Formula  Space group  Functional  Remark  E − E(Pmmm ordering) [meV atom⁻¹]
Ti2CdSi  Imma  DFT-PBE  doubtful: it includes the strain energy of another functional's geometry  2.803
PdPtFe2  P4/mmm, no. 123  SevenNet-0 (machine-learned potential)  -  -0.587
ordered Sc0.75Ga0.25N  C2/c, no. 15  PW91  doubtful: it includes the strain energy of another functional's geometry  3.010
SnPb3SSe2Te  Pmm2  DFT-PBE  doubtful: it includes the strain energy of another functional's geometry  5.742
CdCsI2Br  Fmmm, no. 69  DFT (r2SCAN)  doubtful: it includes the strain energy of another functional's geometry  18.77
CuNi2Ir  P4/mmm, no. 123  DFT-PBEsol  doubtful: it includes the strain energy of another functional's geometry  74.28